MoSnSe$_4$ (Imm2, No. 44), keeping the ZrSnSe$_4$ lattice by HSE06 hybrid DFT => calculated electronic band gap 0.39 eV
C18H14O2S2 (P-1), at 4 GPa by HISS => calculated electronic band gap 1.14 eV
HfRuBr$_6$ (P$\bar{3}$1m, No. 162), keeping the HfRuI$_6$ lattice by DFT-LDA => calculated electronic band gap 1.37 eV
WRu$_3$CoSi$_5$ (P4mm, No. 99) by OFR2 => calculated electronic band gap 0.00 eV
Cd$_2$Hg$_4$Se$_3$S$_3$ (P1, No. 1), -1% isotropic strain within the (010) plane by r2SCAN meta-GGA (remark: doubtful: the gap is so narrow that the bands may be crossed or inverted) => calculated electronic band gap 0.09 eV
ordered Cu$_2$HgSn$_{0.5}$Ge$_{0.5}$Se$_4$ (Amm2, No. 38), keeping the Cu$_4$Hg$_2$SnGeS$_8$ lattice by HSE06 hybrid DFT => calculated electronic band gap 0.80 eV
Mn$_4$FeRu$_3$Ni$_4$Al$_4$ (P$\bar{4}$3m, No. 215) by AM05 => calculated electronic band gap 0.00 eV
Ti$_3$AlC$_2$ (P6$_3$/mmc, No. 194), [1$\bar{1}$00], [0001] shear strain component = +4.5% by HSE03 => calculated electronic band gap 0.00 eV; vs measured: unstrained Ti3AlC2 (MAX phase, P63/mmc): band gap = 0 eV (a metal, no gap)